Computed values

PBEsol on HSE06 geometries gives a defect pair of a Fe dopant on a Ga site and an Al dopant on a Ga site (FeGa–AlGa) in wurtzite GaN (charge 0, spin 5/2, about C1 symmetry, nucleus: Ga with 4 N at 1.94 to 1.95 Å, 3.18 Å from the atom with the most spin, the higher in isotropic coupling's size of 2 such) (remark: the isotropic part lacks core polarization) an A_iso(⁶⁹Ga) of 10.3 MHz and an anisotropic part (A∥ − a_iso)/2 of the ⁶⁹Ga hyperfine interaction of 1.18 MHz.